formula & system & theory & remark & result \\
\hline
silylated SiO$_{2}$ (α-cristobalite, (101) face) with 2.4 –OSi(CH₃)₃ and 2.4 residual OH per nm² & O atom (in N2O; bonded to N, and to Si of the surface) of reacted N2O (turned into CH3N2O (with CH3 from the slab, on Si)), adsorbed at an areal density of 0.61/nm² & PBEsol ΔSCF on r2SCAN+rVV10 geometries & its lab check passed, but had no case like this; one of several forms of this termination; other products may be lower & oxygen 1s ionisation energy referred to the adsorbate-free surface's vacuum level after calibration against a single measured line 537.50 eV; O 1s core-level shift with respect to the substrate line 0.28 eV \\
gas-phase dissociative ionization e⁻ + RhCp(C2H4) → Rh(C2H4) + Cp⁺ + 2 e⁻ & - & r2SCAN-D4//ωB97X-D3(BJ) & not checked against measurements & 0 K thermochemical threshold energy 11.47 eV \\
H$_{2}$* + I* → HI* + H* on Cu(111) & - & harmonic transition-state theory on optB88-vdW//rev-vdW-DF2 & the same calculation in rev-vdW-DF2 missed its lab check on barriers; probably too high; only an estimate, as no saddle converged & 200 °C forward rate constant per site at unit coverages, log10(k/s⁻¹) -2.8; 300 °C forward rate constant per site at unit coverages, log10(k/s⁻¹) -0.6; 400 °C forward rate constant per site at unit coverages, log10(k/s⁻¹) 1.0; log10(k$_{rev}$/s⁻¹) at 300 °C, per site at unit coverages 12.9 \\
the Σ17 (223)[1-10] symmetric tilt grain boundary in diamond-cubic C & - & r2SCAN & not checked against measurements; a lower structure may exist; may not be converged & work of separation 7.19 J/m2 \\
bond scission in adsorbed N2H4 to give 2 NH2* on Ru(0001) & - & rev-vdW-DF2 & not checked against measurements & ΔE$_{rxn}$ (species adsorbed separately) -1.65 eV \\
Hf$_{0.5}$Zr$_{0.5}$O$_{2}$ (polar orthorhombic Pca2₁) doped with Sm on 6.25% of the cation sublattice and charge-balanced by vacancies on 1.56% of O sites & unstressed, one Hf$_{15}$Zr$_{15}$Sm$_{2}$O$_{63}$ SQS, uniform polarization inversion, polar → tetragonal → reversed polar & r2SCAN & not checked against measurements; the tetragonal structure is distorted & transition-state energy for polarization switching, relative to the initial polar state 52.0 meV per formula unit; energy difference between the reversed and initial states at fixed dopant positions 26.4 meV per formula unit; c-axis spontaneous polarization, half the polarization change on switching 46.6 μC cm⁻² \\
gaseous TaF4(NHMe) & name: tetrafluoro(methylamido)tantalum & ωB97X-D3(BJ) & - & Hirshfeld partial charge on tantalum 0.94 e; Hirshfeld charge on each F atom -0.22 e; Hirshfeld charge on the methylamido ligand -0.04 e \\
gaseous [Hf(SMe)4]2 & - & PBE0-D3(BJ) & - & shortest Hf-S bond in the coordination sphere of the central atom 2.399 Å; longest Hf–S distance from central atom to ligand 2.801 Å; IAO charge on the central Hf 0.90 e; net atomic charge of the central hafnium atom by Bader partitioning 2.20 e; distance between the two central atoms 3.489 Å \\